Simulation summary

formula  symmetry  system  theory  result
sodium silver niobium oxide NaAgNb6O16  C2  -  PBEsol  arithmetic mean of the Voigt and Reuss shear moduli 48.31 GPa; VRH-averaged elastic modulus E 127.2 GPa; maximum phonon frequency at Γ (simulation cell) 877.0 cm^-1; excess enthalpy over a mechanical mixture of C2/c AgNb3O8 and C2/c NaNb3O8 0.536 meV/atom; isotropic Poisson ratio (VRH) 0.317; speed of sound (longitudinal, polycrystalline) 5.816 km s⁻¹
ordered Mg0.8Zn0.2Se  R3m  -  PET-OMat-S (machine-learned potential)  elastic modulus C44 13.91 GPa; isotropic Poisson ratio (VRH) 0.338; speed of sound (longitudinal, polycrystalline) 4.399 km s⁻¹; polycrystalline shear wave velocity 2.177 km s⁻¹; θD from elastic constants 244.7 K
chalcopyrite ZnSnN2  I-42d  (001) biaxial strain, ε = -1%  HSE06  softest optical mode frequency at q = 0 (negative if unstable) 145.1 cm^-1
LiCaBN2  I-4m2  -  LDA  mean atomic volume 15.4 A^3/atom
SrSbAsO6  P312  -  OFR2  mean atomic volume 13.5 A^3/atom
yttrium manganese gallium carbide YMn2Ga2C  P4/mmm  -  WC  near-Fermi-level density of states (DOS, window half-width ≈ 0.2 eV) 0.609 states/eV per atom; spin polarization near the Fermi level -16.44 %; highest spin moment of any atom 1.162 μ_B
Ge3Si2C  P3m1  +0.8% biaxial strain in the (11-20) plane  r2SCAN+SOC  mean atomic volume 18.4 A^3/atom
ordered Sn0.6Si0.4  I41/amd  -  PBEsol  θD from elastic constants 262.1 K